Calculated properties

[r2SCAN meta-GGA] fcc rhodium(111) surface, thickness t = 6.5 Å: electronic density of states near the Fermi level (within about 0.2 eV) = 1.527 states/eV per atom
[r2SCAN meta-GGA] rocksalt cadmium oxide(110) surface, thickness t = 9.9 Å: electronic density of states near the Fermi level (within about 0.2 eV) = 0.128 states/eV per atom
[DFT (PBE)] orthorhombic W2MoSi6(001) surface in Immm, thickness t = 4.8 Å: electronic density of states near the Fermi level (within about 0.2 eV) = 0.893 states/eV per atom
[DFT (PBE)] SnSi, (100) thin film, thickness of about 11 Å, with substitution of the outermost Si by In (remark: doubtful): electronic density of states near the Fermi level (within about 0.2 eV) = 0.484 states/eV per atom
[DFT-LDA] B2 MgAu in Pm-3m, (110) surface, 6.9 Å film: electronic density of states near the Fermi level (within about 0.2 eV) = 0.413 states/eV per atom
[DFT (PBEsol)] orthorhombic WMo(010) surface in Cmmm, thickness t = 6.7 Å: electronic density of states near the Fermi level (within about 0.2 eV) = 0.885 states/eV per atom
[DFT (PBE)] tetragonal LaPd2Al2(100) surface in P4/nmm, thickness t = 4.4 Å: electronic density of states near the Fermi level (within about 0.2 eV) = 0.665 states/eV per atom
[DFT (PBE)] VS2 in P-3m1, sheet, 2 layers: electronic density of states near the Fermi level (within about 0.2 eV) = 0.709 states/eV per atom
[DFT (PBEsol)] β-tin-type indium antimonide in I-4m2: electronic density of states near the Fermi level (within about 0.2 eV) = 0.407 states/eV per atom, Fermi-surface average of vF = 11.99 10⁵ m/s
[DFT (PBEsol)] hexagonal palladium silicide(10-10) surface, thickness t = 11.1 Å: electronic density of states near the Fermi level (within about 0.2 eV) = 0.250 states/eV per atom
[DFT-LDA] cubic tellurium (Te) in Pm-3m, (111) surface, thickness t = 3.6 Å: electronic density of states near the Fermi level (within about 0.2 eV) = 0.786 states/eV per atom
[DFT (PBE)] tetragonal HfZr2N3 in I4/mmm: electronic density of states near the Fermi level (within about 0.2 eV) = 0.318 states/eV per atom